Calculated properties

With r2SCAN ΔSCF, we obtain for the O atom (of those within 4 Å) whose 1s level changes most at an O vacancy holding one H (charge +1) in amorphous ternary oxide containing gallium and zinc in a mole ratio of 5 to 1 (remark: not checked against measurements; a learned potential made the glass; without the cell's charged background, about 0.2 eV higher per unit of positive charge; some sites include a lasting rearrangement of the glass) an O 1s BE shift vs. the defect-free film's O mean (average of 24 sites) of 0.07 eV, an O 1s chemical shift with respect to the average O 1s binding energy in the defect-free film, lowest of 24 sites of -1.25 eV, an O 1s binding energy minus its mean over O atoms in the defect-free film, highest of 24 sites of 1.08 eV, an average O 1s binding energy of the 9 sites bonded to 2 Ga and 1 Zn minus the average for O in the defect-free film of -0.07 eV and an average O 1s binding energy shift of the 12 O atoms coordinated by 3 Ga, with respect to the O average in the defect-free film of 0.29 eV.

With HSE06 ΔSCF, we obtain for an added O atom (bonded to 1 O at 1.43 Å and 1 Si at 1.65 Å with an angle of 107°; 1.6 Å into the amorphous SiO2 from the interface) at interstitial O (charge 0; 1.6 Å into the amorphous SiO2 from the interface) in a stack of amorphous SiO2 on amorphous InGaZnO4 (remark: atoms' shifts narrowly missed their lab check; one small model of the interface; includes this model's interface dipole) an O 1s binding energy shift relative to the average inside the defect-free amorphous InGaZnO4 of 2.86 eV.